| Formula | Symmetry | Case | Theory | Remark | Result |
|---|---|---|---|---|---|
| trigonal Al3P2As | P-3m1 | +2% isotropic strain within the (0001) plane | r²SCAN | - | electronic DOS in a window of about ±0.2 eV centered on the Fermi energy 0.299 states/eV per atom; E_strain 8.301 meV atom⁻¹; average in-plane normal stress (+ tensile, − compressive) 3.788 GPa |
| orthorhombic ordered TiSi0.5Ge0.5 | Pmmm | -0.5% isotropic strain within the (001) plane | GGA-PBE | - | electronic DOS in a window of about ±0.2 eV centered on the Fermi energy 0.614 states/eV per atom; E_strain 0.540 meV atom⁻¹; average in-plane normal stress (+ tensile, − compressive) -1.139 GPa |
| orthorhombic PtNi3Al4 | Cmmm | applied [001]–[010] shear of +1.5% | rev-vdW-DF2 | - | electronic DOS in a window of about ±0.2 eV centered on the Fermi energy 0.370 states/eV per atom |
| SrBaPb2S6 | I-42m | - | revTPSS | doubtful | electronic DOS in a window of about ±0.2 eV centered on the Fermi energy 0.042 states/eV per atom |
| trigonal ordered Hf1.5Ti0.5AlC | P3m1 | +1.5% isotropic strain within the (10-10) plane | GGA-PBE | - | electronic DOS in a window of about ±0.2 eV centered on the Fermi energy 0.326 states/eV per atom |
| orthorhombic ordered YAlGe0.5Si0.5 | Amm2 | external pressure of 16 GPa | optB88-vdW | - | electronic DOS in a window of about ±0.2 eV centered on the Fermi energy 0.265 states/eV per atom |
| Ti2PdCu | Pmm2 | on the lattice of Ti2PdAu | LDA | - | electronic DOS in a window of about ±0.2 eV centered on the Fermi energy 1.127 states/eV per atom; average electron speed at the Fermi level 2.410 10⁵ m/s |
| tetragonal SrCuZnGe2 | I-4m2 | +1.5% isotropic strain within the (001) plane | GGA-PBE | - | electronic DOS in a window of about ±0.2 eV centered on the Fermi energy 0.264 states/eV per atom; E_strain 3.358 meV atom⁻¹; average in-plane normal stress (+ tensile, − compressive) 1.662 GPa |
| trigonal ordered AuGaS0.5Se1.5 | P3m1 | - | LDA | - | electronic DOS in a window of about ±0.2 eV centered on the Fermi energy 0.409 states/eV per atom |
| VTaSi2 | Cmmm | on the lattice of HfTaSi2 | LDA | doubtful | electronic DOS in a window of about ±0.2 eV centered on the Fermi energy 0.742 states/eV per atom |
| tetragonal SrNbO2Se | P4/mmm | external pressure of 10 GPa | revTPSS | doubtful | electronic DOS in a window of about ±0.2 eV centered on the Fermi energy 0.266 states/eV per atom |
| V3P2Se3 | P-62m | - | GGA-PBE | - | electronic DOS in a window of about ±0.2 eV centered on the Fermi energy 0.736 states/eV per atom; spin polarization P close to the Fermi level 23.37 %; maximum site-projected spin moment 0.824 μ_B |